crystal  case  method  remark  classical activation energy for hole capture at charge 0, from the CC diagram [eV]  Eb (Marcus), hole capture, q = 0 [eV]
monoclinic HfO2  silicon replacing hafnium, total magnetic moment 1 μB for q = +1 and 0 μB for q = 0  r2SCAN meta-GGA  the host also self-traps holes; from an extrapolated curve; such barriers missed their lab check, and real ones can be far lower  0.19  0.23